DFT results

formula  space group  system  method  remark  direction-averaged optical dielectric constant  direction-averaged n(0)
GaPbIO6  P312, No. 149  under biaxial strain of +1% in the (0001) plane  DFT-LDA  -  4.614  2.148
silver tetrathiophosphate  Pmn2_1, No. 31  under biaxial strain of +0.5% in the (100) plane  DFT (PBEsol)  doubtful  7.859  2.803